Calculated properties

| Formula | System | Method | Remark | Segregation energy from a substitutional site in bulk Cu (negative if bound) (most stable site) [eV] |
|---|---|---|---|---|
| fcc Cu Σ5 (001) twist grain boundary containing Zn | one solute per 0.64 nm² of boundary area | DFT-r2SCAN | this method missed its lab check | -0.12 |